Calculated properties

initially bare Si(100), with buckled dimers (p(2×2)), then modified (added Cl: 3.4 per nm²), recoil ejection of SiCl from the surface, kick along the outward normal to the group SiCl as a whole, which has 3 Si-Si bonds to the surface and whose Si lies 1.94 Å below the highest atom, 1.18 nm² cell at 0 K, one trajectory after a recoil of 9.252 eV / r2SCAN molecular dynamics / kinetic energy of the SiCl centre-of-mass motion normal to the surface after 119.84 fs 0.80 eV / kinetic energy of the SiCl centre-of-mass motion normal to the surface after 157.23 fs 0.61 eV